First-principles data

Crystal	Symmetry	System	Theory	Remark	Result
(010)-oriented monoclinic LaY5As6 surface	C2/m	6.2-Å-thick slab	SevenNet-0 (machine-learned potential)	-	surface formation energy 1.3 J/m²
trigonal MgCd5STe5	P3m1	-	r2SCAN	-	lattice parameter along the a axis 4.538 Å; c-axis lattice parameter 22.30 Å
Pt	-	(111)-oriented slab, approximately 9 Å thick, with Ni on the outermost Pt sites	HSE06	doubtful: the cells may be in different spin or electronic states, so their differences needn't come from the stated change	electron work function 4.7 eV
Mn5Si3-type Ti5Si3	-	W atom occupying a Ti lattice site (W_Ti) (8-fold site), 1/20 substitution	PBEsol	-	near-Fermi-level density of states (DOS, window half-width ≈ 0.4 eV) 0.708 states/eV per atom
cubic Pd4Al	P2_13	-	r2SCAN+rVV10	-	near-Fermi-level density of states (DOS, window half-width ≈ 0.4 eV) 0.610 states/eV per atom
tetragonal ScZr4TiSi4	P4/m	Ni atom occupying a Si lattice site (Ni_Si), 1/16 substitution	HSE06	-	near-Fermi-level density of states (DOS, window half-width ≈ 0.4 eV) 0.638 states/eV per atom
spinel Sc2MnS4	-	neutral Mn-on-Sc antisite defect (Mn_Sc), periodic cell with 28 atoms	r2SCAN	not the ground state	avg. 1NN radial relaxation around the defect (+ outward, − inward) -0.063 Å; greatest distance moved by any host atom 0.098 Å
Sc5Ag4Si	P4/mmm	-	r2SCAN+SOC	-	near-Fermi-level density of states (DOS, window half-width ≈ 0.4 eV) 0.870 states/eV per atom
tetradymite-type Bi2Te2Se	R-3m	Re substituting for Bi, 1 in 14	HSE06	doubtful: the run may have ended in a false, metastable or unconverged electronic or spin state	maximum local spin moment 2.025 μB
TiFe2Rh	-	(110)-oriented slab, thickness ≈ 8 Å	PBEsol	doubtful	lattice parameter along the a axis 4.161 Å; b-axis length 5.885 Å; average distance from each atom to its closest neighbor 2.477 Å; vertical height h between the lowest and highest atoms 6.317 Å
Hf3ZrIn4N8	I4mm	-	PBEsol	-	near-Fermi-level density of states (DOS, window half-width ≈ 0.4 eV) 0.200 states/eV per atom; enthalpy of mixing ΔH_mix from the P4/nmm end members HfInN2 and ZrInN2 -0.755 meV per atom
(11-20)-oriented trigonal MgYCuP2 surface	P3m1	16.0-Å-thick slab	PBEsol	-	surface formation energy 1.1 J/m²
monoclinic ordered Sr0.5Ca0.5I2	P2/m	2D sheet, 2 monolayers	HSE06+D3	doubtful	conduction-band effective mass 0.52 m_0
monoclinic ordered PbHf2.5Zr0.5O7	Pm	-	r2SCAN	-	theoretical density 8.475 g cm⁻³; average distance from each atom to its closest neighbor 2.034 Å; lattice parameter along the a axis 6.994 Å; b-axis length 3.980 Å; c-axis lattice parameter 11.52 Å; lattice angle β of the conventional cell 97.62 deg
orthorhombic Pb3ZnSTeSe2	Amm2	-	HSE12	doubtful: it relaxed to a cell whose proportions differ from the given one's by over 8%	volume per atom 30 Å³ per atom
(11-20)-oriented rhombohedral KGdS2 surface	R-3m	4.0-Å-thick slab	HISS	-	maximum local spin moment 7.009 μB
ordered Hf0.5Zr0.5S1.25Te0.75	-	2D sheet	HSE06	-	electron work function 5.1 eV
monoclinic ordered RbCuMnTe0.5S1.5	C2	-	HLE17	not the ground state	magnetization M 1.0 μB per atom
tetragonal SrHfO3	I4/mcm	V substituting for Sr, 1 in 8	r2SCAN	doubtful: the cell's symmetry or starting geometry may have kept it from a lower structure	substitutional energy 4.7 eV
(110)-oriented cubic Rb2OsF6 surface	Fm-3m	12.2-Å-thick slab	HSE06	doubtful	calculated minimum direct band gap 1.848 eV
(010)-oriented orthorhombic Mg2Ag3In surface	Cmmm	20.8-Å-thick slab	PBEsol	doubtful	electron work function 4.3 eV
monoclinic Ti2Nb3N5	C2/m	-	HSEsol	-	near-Fermi-level density of states (DOS, window half-width ≈ 0.2 eV) 0.345 states/eV per atom
SrCoAsO6	P312	(11-20) surface, 4.9 Å film	PBEsol	-	surface formation energy 0.7 J/m²
cubic Ru9Zn7Sb8	Fm-3m	-	OFR2	-	near-Fermi-level density of states (DOS, window half-width ≈ 0.4 eV) 0.636 states/eV per atom